Simulation summary

Ti2W3 (R-3m), +2% biaxial strain in the (0001) plane by DFT (PBEsol) (remark: without LO-TO splitting) => ω$_{max}$(Γ) 269 cm-1
Zn2HfO4 (Imma) by BLYP => volume 13 Å³/atom
Ga4P3As (P3m1), +0.5% biaxial strain in the (11-20) plane by HISS => computed electronic band gap 2.1 eV; vs experiment: GaP0.75As0.25 (alloy, F-43m): band gap = 2.12 eV (300 K, indirect, single-crystal epitaxial film, optical measurement)
Mg3ZnCl8 (C2) by WC (remark: doubtful: it includes the strain energy of another functional's geometry) => excess enthalpy over a mechanical mixture of I-42d ZnCl$_{2}$ and I-42d MgCl$_{2}$ 0.977 meV per atom